Simulation summary

Calculations on Ag at the coincidence interface of Cu(111) with W(110) (one solute atom per 1.11 nm², matched at 10:8 surface cells, rotated by 5.3°, W strained by -0.3% and -2.3%) with r²SCAN (remark: this method missed its lab check; an idealized interface, with no sites tried inside the W; the conductor would break within itself first) yield a free-surface minus interface segregation energy per solute atom (Rice-Wang, negative = embrittling), with the solute on the Cu fracture surface of -0.53 eV and a solute-induced change in work of separation, with the solute on the Cu side after fracture of -0.08 J m⁻².